{"formula": "BaAuSn", "case": "(100) surface slab, about 10 Å thick (on the ordered crystal's own axes), with Ge for the outermost Sn", "xc": "DFT-PBEsol", "calculated band gap [eV]": 0.00}